Zr₄SnC₂S (space group P-6m2, no. 187) was studied in DFT-r2SCAN, where its reflectance at 450 nm equals 45 %, its reflectance at 550 nm equals 47 %, its reflectance at 633 nm equals 51 % and its reflectance at 650 nm equals 52 %. Ho₂In (space group P6₃/mmc, no. 194) was studied in DFT-r2SCAN, where its reflectance at 450 nm equals 43 %, its reflectance at 550 nm equals 47 %, its reflectance at 633 nm equals 51 % and its reflectance at 650 nm equals 52 %.